First-principles data

Within HISS, a Si dangling bond (backed by two Ge and one O) near the interface of HfO2/SiO2 on Si0.75Ge0.25(001) strained to Si (0.4 Å into the Si0.75Ge0.25 from interface 4, the lower (001) face of Si0.75Ge0.25 against SiO2, total charge 0, reaction: Si• + HCl → Si-Cl + H) (remark: one path at one site in one model; not checked against measurements) is found to have a reaction energy from separated reactants to separated products of 0.08 eV.
A suspended 0.95 nm diameter [110]-oriented nanowire of Al-Sc compound Al2Sc [#227] (21-atom Al14Sc7 repeat unit) was studied in RPBE on rescaled r2SCAN geometries (remark: not checked against measurements), where its excess energy over the bulk crystal (0 K) equals 0.634 eV/atom and its excess energy per nominal surface area (0 K) equals 1.31 J/m².
Within HISS, interstitial oxygen near the interfaces of SiO2 on the polar basal faces of 4H-SiC (0.3 Å into the 4H-SiC from interface 1, the Si face, (0001), of 4H-SiC against SiO2, bonded to 1 C + 1 Si at charge 0, bonded to 2 Si at charge -2, Fermi level at the VBM of 4H-SiC, against O2 molecules) (remark: one site in one model; its rebonding leaves an atom further out short of a bond; not checked against measurements) is found to have a formation energy (charge -1) of 2.83 eV.
Within ωB97M-V//r2SCAN+rVV10, the ligand transfer F* + AlCl(CH3)2 → CH3* + AlFCl(CH3), which hands CH3 to a top Zr atom (originally bonded to 6 F; already with 1 CH3 in place of as many F) on β-ZrF4(100) (1.54 nm² cell) (remark: r2SCAN+rVV10 missed its lab check on barriers; a barrierless path may exist; a higher saddle may lie on the way; a lower path may exist; the barrier may be largely the molecule's release from another site; the product has a lower form) is found to have an overall barrier (largest rise from any state to a later one, desorption included) of 2.64 eV.
Within HSE06 ΔSCF on r2SCAN+rVV10 geometries, a surface O atom (bonded to H and Ti, and to Al of the adsorbate; donating an H bond to O; level with the adsorbate-free surface's top heavy atom) beside intact adsorbed AlCl3 on hydroxylated anatase TiO2(001), with 4.7 terminal OH per nm² (coverage 0.78 per nm²) (remark: its lab check passed, but had no case like this; the real surface's full reconstruction is left out) is found to have a core-level O 1s binding energy (from the vacuum level of the adsorbate-free surface, calibrated to one measured line) of 537.33 eV and a core-level O 1s binding-energy shift (relative to the substrate's own line) of 1.57 eV.
An H atom (neighbours Zn at 1.66 Å (which has 3 O), Zn at 1.69 Å (3 O); nearest O at 2.78 and 2.81 Å) at an O vacancy holding one H (charge 0; as H on metal; the missing O was bonded to 1 In and 3 Zn; nearest metals Zn at 1.9 Å, Zn at 2.1 Å, Zn at 2.3 Å, In at 2.5 Å and Ga at 3.7 Å) in amorphous InGaZnO4 (cooled at 270 K/ps) was studied in r2SCAN (remark: a learned potential made the glass; the structure isn't a minimum in HSE06; this form is never the stable one in HSE06), where its net s spin on the atom (in its PAW sphere) equals 0.007 electrons.
Within DLPNO-CCSD(T)/CBS//B3LYP-D4 plus ωB97M-V/SMD solvation, the aqueous cleavage of the Si-N bond of SiF3-NHCH3 (a cluster model of SiCN) by HF with H3O⁺ (3 further explicit waters, etchant at 1 mol/L, its parts already together, associative path) (remark: this method missed its lab check; the change with temperature is unreliable; ωB97M-V's Si-N barriers are far below those from measured etch rates) is found to have a log10 of the Eyring rate per bond in s⁻¹ (80 °C, 1 mol/L of preassociated etchant) of 1.6.
a regular Si-Si bond near the SiO2/relaxed Si0.5Ge0.5(001) interface (0.7 Å into the Si0.5Ge0.5 from interface 2, total charge +1, reaction: Si-H-Si → Si-Si + H on a nearby anion) was studied in r2SCAN + transition-state theory with a kT/h prefactor (remark: one path at one site in one model; not checked against measurements), where its log10 of the zero-point-corrected forward rate per second (at 125 °C) equals -9.6 and its log10 of the zero-point-corrected forward rate per second (at 400 °C) equals -0.2.
Sulfur trapped by the ruthenium vacancy in ruthenium oxide RuO2 [#136] (sulfur absorbed from gaseous S2 at a site bordered by 3 O, counting the cost of creating the vacancy by moving one Ru to its elemental phase) was studied in r2SCAN+rVV10 on rescaled r2SCAN geometries (remark: not checked against measurements; run without spin, though r2SCAN would give the crystal moments), where its solution energy (without zero-point energy) equals 1.95 eV and its solution energy (with zero-point energy from r2SCAN) equals 2.02 eV.
Within PBEsol, the band of the N-H stretch of NH bonded to Hf and Si (one mode per cell) at the reacting site after the step N-H* + Hf(NEtMe)4 → N-Hf(NEtMe)3* + HNEtMe on NH2/H-terminated Si(100)-(2×1) (one of each per dimer, all NH2 on the same side of the dimer row) (1.2 nm² supercell) (remark: the product may have lower forms) is found to have a mean length of the stretching bonds of 1.028 Å.
The band of the bend of OH bonded to Hf and Si (one mode per cell) at the reacting site before the step O-HfCl3* + glycol → O-HfCl2(OCH2CH2OH)* + HCl (earlier: HfCl4 binds at O-H and loses Cl as HCl) on α-cristobalite SiO2(101) with 4.9 single silanols per nm² (1.6 nm² cell) was studied in r2SCAN+rVV10 (remark: such values missed their lab check in r2SCAN+rVV10), where its harmonic wavenumber equals 1136 cm-1 and its harmonic wavenumber with D in place of H equals 870 cm-1.
a bilayer of MoSSe (S-Mo-Se from the bottom) on MoSSe (Se-Mo-S from the bottom) in AbA BcB stacking (under a vertical pressure of 8 GPa, sites lettered from the bottom, anions in capitals) was studied in r2SCAN+rVV10 (remark: not checked against measurements), where its interlayer spacing between the facing atomic planes equals 2.564 Å, its electrostatic potential step (vacuum above minus below) equals -152.6 mV, its interlayer shear mode of rigid layers equals 35.6 cm-1, its interlayer breathing mode of rigid layers equals 65.0 cm-1, its splitting of the top two valence bands at K equals 163 meV and its mean electrostatic potential at the upper layer's atoms minus the lower's equals -148.9 mV.
Within r2SCAN+rVV10, a freestanding Hf0.5Zr0.5O2 membrane with (111) faces and 6 cation layers, derived from the polar oIII polymorph (Pca2_1) (polar axis c, Hf and Zr in alternate planes, with 1 × (OH⁻ added on the positive face and H⁺ added on the negative face), doped with 2 Y for Hf and 1 O vacancy per 45 Å² cell, dopants in the middle layers) (remark: not checked against measurements; the doped film is only metastable) is found to have a mean effective coordination number of Y of 7.35, a mean bond length of Y of 2.322 Å, a mean Bader charge of Y of 2.25 e, a shortest distance from Y to Y of 3.69 Å, a shortest distance from Y to O vacancy of 3.48 Å and a mean change in the bond vectors far from the dopants of 0.06 Å.
Within PBEsol + Landauer transport, the (22-47) twin boundary in WC-type TaN (remark: the same calculation in r2SCAN missed its lab check on pure metals' clean boundaries; a lower structure may exist; sensitive to the cell, as the crystal has few channels) is found to have a specific resistance of one spin channel alone (spin up) of 86.5 fΩ m² and a specific resistance of one spin channel alone (spin down) of 90.4 fΩ m².
Within HSE06 on r2SCAN geometries, indium interstitial in amorphous WO3 (q = +3, cell-to-cell mean) (remark: not checked against measurements; a learned potential made the glass; may be too low, as a lower state was found) is found to have a barrier to migrate 10 Å from its lowest site of 2.64 eV.
Within LAK on r2SCAN geometries, an O atom (bonded to 1 In, 1 Ga and 2 Zn; 3.80 Å from the defect) at an O vacancy (charge 0; the missing O was bonded to 3 Ga; nearest metals Ga at 2.2 Å, Ga at 2.3 Å, Ga at 2.3 Å, Zn at 2.8 Å and Ga at 3.1 Å) in amorphous InGaZnO_x (In/Ga/Zn molar ratio 1/4/1) (remark: such values missed their lab check; a learned potential made the glass; includes a lasting rearrangement of the glass) is found to have a quadrupole coupling C_Q of ¹⁷O of -3.11 MHz.